When Ta2AgNaO6 in C2/m is calculated with r²SCAN, the shear modulus is 33 GPa and the Young's modulus E is 87 GPa.